Within HSE06 hybrid DFT, SrCa3N2I2 (P3m1) is found to have a theoretical least direct gap of 3.30 eV, a theoretical band gap with spin-orbit coupling of 3.15 eV and a theoretical least direct gap with spin-orbit coupling of 3.15 eV.